Calculations on FePd₄Zn (space group P4/mmm, #123) (shear strain of +3.6% between the [110] and [001] directions) with PBEsol (remark: not the ground state) yield a density of states within about 0.4 eV of the Fermi level of 0.740 states/eV per atom, a largest spin moment on one atom of 3.074 μB, an energy relative to the unstrained cell of 5.716 meV/atom and a shear stress of 3.639 GPa.
Calculations on Ba2CaCu2Tl2O8 (space group I4/mmm) with WC yield a density of states within about 0.4 eV of the Fermi level of 0.160 states/eV per atom.
Calculations on NaRuFeP2 (space group F222) (I-4m2 order) with r2SCAN yield a density of states within about 0.4 eV of the Fermi level of 0.528 states/eV per atom.
Calculations on Y₄SnPTe₂ (space group P2/m, #10) (P2/m ordering, 46% unlike pairs) with HSEsol yield a density of states within about 0.4 eV of the Fermi level of 0.267 states/eV per atom.
Calculations on Cu4AlInS6 (space group Cm) (-1% uniaxial strain along [001]) with PBEsol yield a density of states within about 0.4 eV of the Fermi level of 0.490 states/eV per atom, an energy relative to the unstrained cell of 0.428 meV/atom and a uniaxial stress, positive in tension of -0.741 GPa.
With r2SCAN, we obtain for ZrTaMo₂S₈ (space group Pmm2, #25) (biaxially strained by -1% in the (010) plane) a density of states within about 0.4 eV of the Fermi level of 0.459 states/eV per atom.
With r2SCAN, we obtain for Ni₅Al₃ (space group P3m1, #156) (non-spin-polarized) a density of states within about 0.4 eV of the Fermi level of 1.175 states/eV per atom.
With r2SCAN+D3(BJ), we obtain for TiSn₃SSe₇ (space group Pm, #6) (-2.4% biaxial strain parallel to (001), zero out-of-plane strain) a density of states within about 0.4 eV of the Fermi level of 0.247 states/eV per atom, an energy relative to the unstrained cell of 13.31 meV/atom and a mean in-plane stress, positive in tension of -3.671 GPa.